Simulation summary

Cu2MoO5 (I41/a) was studied in r2SCAN+U, where its bulk modulus B0 equals 103 GPa.